First-principles data

Compound	Case	Method	Remark	Bader effective charge of iridium in the ground state [e]	net Bader charge of the core-ionized iridium atom, core-hole charge included [e]
bare Ir(111) surface	surface Ir atom (bonded to 9 Ir, and to N of the adsorbate; 0.1 Å above the adsorbate-free surface's top heavy atom) beside reacted SiH2(NEt2)2 (split into C8H20N2Si (on Ir) and 2 × H (on Ir)), coverage 0.63 per nm²	r2SCAN on r2SCAN+rVV10 geometries	other products may be lower	0.08	-0.07